[PBE] MoSe2, nanosheet, in-plane uniaxial ε = -1.2%, ⊥ shortest lattice translation: average nearest-neighbor distance ⟨dNN⟩ = 2.534 Å, thickness excluding van der Waals radii = 3.350 Å, smallest first-neighbour distance of selenium = 2.534 Å, maximum first-shell bond length around selenium = 2.543 Å, in-plane lateral strain = 0.295 %
[PBE] GaIn3N4 (Pm, no. 6), (001) plane strained biaxially by +2%, remaining dimensions unchanged: average nearest-neighbor distance ⟨dNN⟩ = 2.102 Å, smallest first-neighbour distance of nitrogen = 2.003 Å, maximum first-shell bond length around nitrogen = 2.253 Å
[PBEsol] Ti2S3Se, nanosheet, same cell size and shape as Mo2S3Se: average nearest-neighbor distance ⟨dNN⟩ = 2.368 Å, thickness excluding van der Waals radii = 3.261 Å, mean distance between the titanium site and the 6 closest atoms = 2.420 Å
[r²SCAN] Ta2W3N5 (Cm, no. 8), (010) plane strained biaxially by +3%, remaining dimensions unchanged: average nearest-neighbor distance ⟨dNN⟩ = 2.238 Å, smallest first-neighbour distance of tantalum = 2.236 Å, maximum first-shell bond length around tantalum = 2.289 Å
[PBEsol] TaNbCN (P3m1, no. 156), (0001) plane strained biaxially by +2.4%, remaining dimensions unchanged: average nearest-neighbor distance ⟨dNN⟩ = 2.230 Å, smallest first-neighbour distance of niobium = 2.226 Å, maximum first-shell bond length around niobium = 2.264 Å
[PBE] Ga2AlPSb2 (Imm2, no. 44), same cell size and shape as Ga2AlAsSb2: average nearest-neighbor distance ⟨dNN⟩ = 2.595 Å, mean distance between the phosphorus site and the 4 closest atoms = 2.511 Å
[PBEsol] Pt2Ni2SiGe3 (Pm, no. 6), (001) plane strained biaxially by +2%, remaining dimensions unchanged: average nearest-neighbor distance ⟨dNN⟩ = 2.388 Å, smallest first-neighbour distance of nickel = 2.284 Å, maximum first-shell bond length around nickel = 2.969 Å
[PBEsol] HfNb5N6 (P-6m2, no. 187), uniaxially strained by +2.4% along [11-20], zero transverse strain: average nearest-neighbor distance ⟨dNN⟩ = 2.197 Å, smallest first-neighbour distance of niobium = 2.180 Å, maximum first-shell bond length around niobium = 2.229 Å
[LDA] K2TaNbO6 (R3m, no. 160), (0001) plane strained biaxially by -2.25%, remaining dimensions unchanged (remark: doubtful: the cell may not be fully relaxed): average nearest-neighbor distance ⟨dNN⟩ = 2.093 Å, maximum first-shell bond length around potassium = 2.785 Å
[r²SCAN] Rb6ClBr5 (C2/m, no. 12), (100) plane strained biaxially by +1%, remaining dimensions unchanged: average nearest-neighbor distance ⟨dNN⟩ = 3.545 Å, smallest first-neighbour distance of rubidium = 3.530 Å, maximum first-shell bond length around rubidium = 4.197 Å
[PBEsol] InAlN2 (R-3m, no. 166), (0001) plane strained biaxially by +1%, remaining dimensions unchanged: average nearest-neighbor distance ⟨dNN⟩ = 2.155 Å, smallest first-neighbour distance of nitrogen = 2.106 Å, maximum first-shell bond length around nitrogen = 2.301 Å
[PBE] CdIn4As4Se (R3m, no. 160), same cell size and shape as CdIn4As4S: average nearest-neighbor distance ⟨dNN⟩ = 2.643 Å, mean distance between the selenium site and the 4 closest atoms = 2.687 Å
[PBE] Bi2Te3, nanosheet, +2% equibiaxial in-plane strain: average nearest-neighbor distance ⟨dNN⟩ = 3.142 Å, thickness excluding van der Waals radii = 7.414 Å, smallest first-neighbour distance of bismuth = 3.102 Å, maximum first-shell bond length around bismuth = 3.303 Å
[PBEsol] SnGe3 (P-4m2), +2% uniaxial strain along [110], other dimensions held: average nearest-neighbor distance ⟨dNN⟩ = 2.542 Å, smallest first-neighbour distance of tin = 2.631 Å, maximum first-shell bond length around tin = 2.631 Å
[PBEsol] GeS (R3m, no. 160), (0001) plane strained biaxially by -4.5%, remaining dimensions unchanged: average nearest-neighbor distance ⟨dNN⟩ = 2.538 Å
[PBE] Be5Fe2Al4 (C2/m, no. 12), (001) plane strained biaxially by +2.4%, remaining dimensions unchanged: average nearest-neighbor distance ⟨dNN⟩ = 2.350 Å, smallest first-neighbour distance of aluminum = 2.507 Å, maximum first-shell bond length around aluminum = 3.033 Å
[PBEsol] NiCoO2 (R-3m, no. 166), same cell size and shape as PtCoO2: average nearest-neighbor distance ⟨dNN⟩ = 1.919 Å, mean distance between the nickel site and the 2 closest atoms = 1.916 Å
[PBE] ZrN (P-6m2), on the lattice of NbN: average nearest-neighbor distance ⟨dNN⟩ = 2.231 Å, mean distance between the zirconium site and the 6 closest atoms = 2.231 Å
[PBEsol] LuYNi4Si4 (C2/m, no. 12), (001) plane strained biaxially by +1.5%, remaining dimensions unchanged: average nearest-neighbor distance ⟨dNN⟩ = 2.428 Å, smallest first-neighbour distance of silicon = 2.267 Å, maximum first-shell bond length around silicon = 2.418 Å
[PBEsol] Zr3Cl4F2, nanosheet, in-plane uniaxial ε = +0.75%, ⊥ shortest lattice translation: average nearest-neighbor distance ⟨dNN⟩ = 2.390 Å, thickness excluding van der Waals radii = 3.556 Å, smallest first-neighbour distance of chlorine = 2.574 Å, maximum first-shell bond length around chlorine = 2.587 Å, in-plane lateral strain = -0.141 %
[PBE] Au4PbBi (F-43m, no. 216), (001) plane strained biaxially by +1.6%, remaining dimensions unchanged: average nearest-neighbor distance ⟨dNN⟩ = 3.054 Å, smallest first-neighbour distance of gold = 2.893 Å, maximum first-shell bond length around gold = 2.918 Å
[PBE] BaZrO2 (R3m, no. 160), uniaxially strained by -3% along [0001], zero transverse strain: average nearest-neighbor distance ⟨dNN⟩ = 2.175 Å, smallest first-neighbour distance of barium = 2.620 Å, maximum first-shell bond length around barium = 2.620 Å
[PBE] Co3Ni2Si10 (I4/mmm), -2.4% biaxial strain in the (110) plane, other dimensions held: average nearest-neighbor distance ⟨dNN⟩ = 2.280 Å, smallest first-neighbour distance of cobalt = 2.266 Å, maximum first-shell bond length around cobalt = 2.299 Å
[PBEsol] ScAlN2 (P3m1), on the lattice of GaAlN2: average nearest-neighbor distance ⟨dNN⟩ = 1.873 Å, mean distance between the scandium site and the 4 closest atoms = 1.977 Å